{"formula": "tetragonal YNbO₄", "sg": "P4̄m2", "xc": "PBEsol", "hole conductivity effective mass (directional harmonic mean) [mₑ]": 1.365}
{"formula": "monoclinic Ti₂GeO₆", "sg": "C2", "xc": "PBE", "average Ti-site bond length (4 nearest neighbors) [Å]": 1.821}
{"formula": "orthorhombic VW₂N₃", "sg": "Amm2", "case": "under +4.5% shear between [010] and [100]", "xc": "r2SCAN", "mean NN distance [Å]": 2.111, "shortest N nearest-neighbour distance [Å]": 2.095, "longest center-to-vertex distance in the N coordination polyhedron [Å]": 2.212}
{"formula": "monoclinic ordered In₀.₂₅Al₀.₇₅P₀.₅As₀.₅", "sg": "Pm", "xc": "PBE", "remark": "doubtful", "mean electronic dielectric constant ε∞": 9.730, "isotropically averaged refractive index n(λ → ∞)": 3.119}
{"formula": "zinc blende AlP", "xc": "PBE", "B0 [GPa]": 83, "measured": "bulk modulus = 95 GPa"}
{"formula": "W4S5Se3", "sg": "Pm", "case": "+3% biaxial strain in the (001) plane, other dimensions held", "xc": "GFN1-xTB (tight binding)", "remark": "doubtful: it relaxed to a cell whose proportions differ from the given one's by over 8%", "CBM effective mass [mₑ]": 0.58}
{"formula": "monoclinic ordered Ga₀.₆₂₅Al₀.₃₇₅N", "sg": "Cm", "case": "Cm ordering, 58% unlike pairs", "xc": "HSE06@PBE", "calculated VBM–CBM gap [eV]": 4.1}
{"formula": "hexagonal ordered W₀.₅Mo₀.₅Se₂", "sg": "P6̄m2", "case": "at the lattice parameters of WMoS₄", "xc": "rev-vdW-DF2", "lowest zone-centre optic mode frequency (negative when imaginary) [cm⁻¹]": 43.21}